Computed values

CrZrTaC3 in Imm2, (010) surface, 4.5 Å film / DFT (PBEsol) / density of states within about 0.2 eV of the Fermi level: 0.553 states/eV per atom / spin polarisation near the Fermi level: 21.21 % / largest spin moment on one atom: 0.578 μB
VMo$_{3}$ in Fm$\bar{3}$m, No. 225 / DFT (PBEsol) / density of states within about 0.2 eV of the Fermi level: 0.527 states/eV per atom / mean Fermi velocity: 6.333 10⁵ m/s / shear modulus (Hill average): 113.4 GPa / Young's modulus (Hill average): 297.5 GPa / elastic constant C11: 471.2 GPa / elastic constant C12: 159.2 GPa